According to r2SCAN+U, Ca2Cu6Pt7AuO24 (P-1) (remark: the magnetic order is undecided) has an energy gain of the FM state over the most stable alternative spin configuration of -7 meV per magnetic atom.
At the DFT-r2SCAN level, BaLaSiN3(010) (Cmce) shows a VBM depth below vacuum of 1.73 eV.
According to DFT-HSE06, ZnBe3Te4 (P-43m) has a calculated energy band gap of 2.70 eV.
At the DFT-PBEsol level, an interstitial H atom in HfAuIn (F-43m) (remark: may include the filling of a band) shows a H binding energy (one added atom) of -0.84 eV.
According to r2SCAN+rVV10, TcO3F (P21/c) has a density ρ of 4.21 g/cm3, an energy relative to competing phases of -10 meV/atom and an energy of cohesion of 4.83 eV/atom.
At the DFT-r2SCAN level, TiW2B4 (Immm) shows a volume per atom of 9.5 Å^3/atom.
According to DFT-r2SCAN, ZnWN2(10-10) (P63mc) has an electron work function of 3.76 eV.
At the DFT-PBEsol level, LiNbO3-type MgTiO3 (R3c) shows a total magnetic moment per atom of 0.00 μB/atom.
According to r2SCAN+rVV10, Cd6Si2As5Cl5 (C2) has a formation enthalpy of -0.67 eV/atom.
According to DFT-r2SCAN, Tl2Ti2O5(001) (C2/m) has a VBM depth below vacuum of 5.42 eV.
According to r2SCAN+rVV10, In4GaAs5 (I-4) has a total magnetic moment per atom of 0.00 μB/atom.
According to DFT-r2SCAN, Hf2O(AsO4)2 (C2/m) has a formation enthalpy of -2.50 eV/atom.
According to DFT-r2SCAN, LiNi7Mo8O32 (C2) has a formation enthalpy of -1.85 eV/atom.
According to r2SCAN+rVV10, TiP2O7 (P-1) has a volume per atom of 12.8 Å^3/atom.
According to r2SCAN+U, GdTi(BO3)2 (P-1) (remark: the magnetic order is undecided) has a site magnetic moment (max.) of 6.87 Bohr magnetons, a net magnetization of 0.00 T and an energy gain of the FM state over the most stable alternative spin configuration of -2 meV per magnetic atom.
At the r2SCAN+U+rVV10 level, CdV2F12 (P21) shows a calculated energy band gap of 3.33 eV.
According to r2SCAN+rVV10, IrSiTe (C2/c) has a volume per atom of 19.3 Å^3/atom.
At the r2SCAN+rVV10 level, Cs3Al11O18 (P21/m) shows a calculated energy band gap of 4.07 eV.
According to DFT-r2SCAN, MgSi2O5 (Pbam) has a bulk modulus of 115 GPa.
At the r2SCAN+rVV10 level, Sr2GaS3 (C2/m) shows a volume per atom of 26.6 Å^3/atom.
According to DD-r2SCANH with spin-orbit coupling, Ba10(O2)(PO4)6 (P-1) has a calculated energy band gap of 6.28 eV.
According to r2SCAN, against HSE06's band edges, an interstitial H atom in α-quartz SiO2 (P3121) has a depth of the donor charge transition level from the CBM of 2.72 eV, an acceptor ionisation energy (EA − EV) of 5.06 eV, an ionization energy of the deepest defect level, measured from the nearer band edge of 2.72 eV and a defect formation energy of the +1 hydrogen interstitial at the valence band edge with respect to gaseous H2 of -2.02 eV.
According to DFT-r2SCAN, Ba2HfOsO6 (Fm-3m) has a total magnetic moment per atom of 0.20 μB/atom.
At the DFT-r2SCAN level, CoAl3(110) (Pnma) (without spin polarization) shows an electron work function of 4.27 eV.